Simulation summary

Formula	Symmetry	Theory	Result
TiTaMo2	F-43m	DFT-r2SCAN	elastic stiffness c44 53.30 GPa; ν_VRH 0.365; vL (polycrystal) 5.236 km/s; isotropic aggregate VS 2.417 km/s; elastic-constant Debye temperature TD 320.0 K
tetragonal Rh₄CuAl₅	P4/mmm	PET-OMat-S (machine-learned potential)	elastic stiffness c44 103.9 GPa; ν_VRH 0.291; vL (polycrystal) 6.096 km/s; isotropic aggregate VS 3.309 km/s; elastic-constant Debye temperature TD 461.8 K
cubic Nb₂WMo	Fm3̄m	DFT-PBEsol	elastic stiffness c44 72.62 GPa; ħω_p (directional average) 8.337 eV; ρ × λ (directional average) 6.523 10⁻¹⁶ Ω m²; ν_VRH 0.335; vL (polycrystal) 5.537 km/s; isotropic aggregate VS 2.758 km/s
trigonal Ga₆P₂AsSb₃	P3m1	PET-MAD-S 1.6 (machine-learned potential)	elastic stiffness c44 33.66 GPa; ν_VRH 0.244; empirically estimated Vickers hardness 5.549 GPa; vL (polycrystal) 4.602 km/s; isotropic aggregate VS 2.678 km/s; elastic-constant Debye temperature TD 303.1 K
Li4Se3S	P3m1	MACE-MPA-0 (machine-learned potential)	elastic stiffness c44 5.69 GPa; ν_VRH 0.357; vL (polycrystal) 3.400 km/s; isotropic aggregate VS 1.604 km/s; elastic-constant Debye temperature TD 201.2 K
WPt2Cu	P4/mmm	PET-OMat-S (machine-learned potential)	elastic stiffness c44 107.0 GPa; ν_VRH 0.318; vL (polycrystal) 4.283 km/s; isotropic aggregate VS 2.211 km/s; elastic-constant Debye temperature TD 300.7 K
rhombohedral HgCdSSe	R3m	DFT-PBEsol	elastic stiffness c44 13.18 GPa; ν_VRH 0.372; vL (polycrystal) 3.404 km/s; isotropic aggregate VS 1.538 km/s; elastic-constant Debye temperature TD 172.8 K
tetragonal Rh₃CuAl₄	P4/mmm	MACE-MPA-0 (machine-learned potential)	elastic stiffness c44 104.0 GPa; ν_VRH 0.297; vL (polycrystal) 6.242 km/s; isotropic aggregate VS 3.353 km/s; elastic-constant Debye temperature TD 469.1 K
tetragonal In₄PAs₂Sb	P4̄m2	DFT-PBEsol	elastic stiffness c44 32.65 GPa; ν_VRH 0.301; empirically estimated Vickers hardness 3.755 GPa; vL (polycrystal) 4.002 km/s; isotropic aggregate VS 2.135 km/s; elastic-constant Debye temperature TD 231.2 K
trigonal BaCaAu₂Sb₂	P3̄m1	DFT-HSE06	elastic stiffness c44 24.69 GPa; ν_VRH 0.252; vL (polycrystal) 3.416 km/s; isotropic aggregate VS 1.967 km/s; elastic-constant Debye temperature TD 213.7 K
tetragonal MgHg₄Se₅	I4̄m2	PET-MAD-S 1.6 (machine-learned potential)	elastic stiffness c44 20.42 GPa; ν_VRH 0.370; vL (polycrystal) 3.025 km/s; isotropic aggregate VS 1.374 km/s; elastic-constant Debye temperature TD 150.0 K
tetragonal TaNi	P4/nmm	PET-OMat-S (machine-learned potential)	elastic stiffness c44 96.91 GPa; ν_VRH 0.347; vL (polycrystal) 4.652 km/s; isotropic aggregate VS 2.252 km/s; elastic-constant Debye temperature TD 308.7 K
tetragonal In₂Ga₃As₄Sb	I4̄m2	DFT-PBEsol	elastic stiffness c44 36.79 GPa; ν_VRH 0.281; empirically estimated Vickers hardness 4.539 GPa; vL (polycrystal) 4.236 km/s; isotropic aggregate VS 2.336 km/s; elastic-constant Debye temperature TD 261.9 K
rhombohedral SrNiCuAl	R3m	PET-OMat-S (machine-learned potential)	elastic stiffness c44 15.16 GPa; ν_VRH 0.301; vL (polycrystal) 4.478 km/s; isotropic aggregate VS 2.389 km/s; elastic-constant Debye temperature TD 289.8 K
hexagonal Ti₄ZnInN₂	P6̄m2	SevenNet-0 (machine-learned potential)	elastic stiffness c44 51.69 GPa; ν_VRH 0.321; vL (polycrystal) 5.755 km/s; isotropic aggregate VS 2.953 km/s; elastic-constant Debye temperature TD 410.7 K
cubic MgCuIn	F4̄3m	DFT (LDA)	elastic stiffness c44 26.44 GPa; ν_VRH 0.323; vL (polycrystal) 4.306 km/s; isotropic aggregate VS 2.201 km/s; elastic-constant Debye temperature TD 275.3 K
rhombohedral potassium hexafluoroiodate	R3̄	PET-MAD-S 1.6 (machine-learned potential)	elastic stiffness c44 6.90 GPa; ν_VRH 0.258; vL (polycrystal) 3.038 km/s; isotropic aggregate VS 1.734 km/s; elastic-constant Debye temperature TD 231.0 K
hexagonal YVN₂	P6₃/mmc	DFT-PBEsol	elastic stiffness c44 156.0 GPa; ν_VRH 0.234; vL (polycrystal) 8.268 km/s; isotropic aggregate VS 4.872 km/s; elastic-constant Debye temperature TD 726.5 K
rhombohedral H₄PbNCl₃	R3	PET-MAD-S 1.6 (machine-learned potential)	elastic stiffness c44 7.76 GPa; ν_VRH 0.392; vL (polycrystal) 3.292 km/s; isotropic aggregate VS 1.390 km/s; elastic-constant Debye temperature TD 173.5 K
Pd5Ni	P4/mmm	PET-OMat-S (machine-learned potential)	elastic stiffness c44 78.65 GPa; ν_VRH 0.362; vL (polycrystal) 4.528 km/s; isotropic aggregate VS 2.103 km/s; elastic-constant Debye temperature TD 288.5 K
tetragonal Ag₂ZnAsS₄	I4̄2m	PET-OMAD-S (machine-learned potential)	elastic stiffness c44 17.28 GPa; ν_VRH 0.450; vL (polycrystal) 4.005 km/s; isotropic aggregate VS 1.206 km/s; elastic-constant Debye temperature TD 147.2 K
BeAg2I4	I-42m	PET-MAD-S 1.6 (machine-learned potential)	elastic stiffness c44 9.47 GPa; ν_VRH 0.358; vL (polycrystal) 2.058 km/s; isotropic aggregate VS 0.968 km/s; elastic-constant Debye temperature TD 98.83 K
KLiMgS2	I-4m2	MACE-MPA-0+D3(BJ) (machine-learned potential)	elastic stiffness c44 6.67 GPa; ν_VRH 0.275
tetragonal Ti₂Zn₂NiCuAl₂	P4̄m2	SevenNet-l3i5 (machine-learned potential)	elastic stiffness c44 43.65 GPa; ν_VRH 0.408; vL (polycrystal) 5.024 km/s; isotropic aggregate VS 1.979 km/s; elastic-constant Debye temperature TD 276.2 K